DFT results

## vacant N site near the interface of SiO2 on both polar faces of Al0.25Ga0.75N, 3.9 Å into the Al0.25Ga0.75N from interface 1, the metal face, (0001), of Al0.25Ga0.75N against SiO2, at a site bonded to 2 Al + 2 Ga
HSE06 hybrid DFT results
remark: one site in one model; includes a wider rearrangement of the stack; not converged with the cell's size; an unsure charge correction; this method missed its lab check
Fermi level position above the Al0.25Ga0.75N VBM where the stable charge state changes between +3 and +1: 0.62 eV
thermodynamic transition level (+3/+1), energy below the conduction band edge of Al0.25Ga0.75N: 3.10 eV
ε(+3/+1) − E_VBM, a-SiO2: 1.54 eV
trap depth below the conduction band of amorphous SiO2, +3/+1 transition: 5.93 eV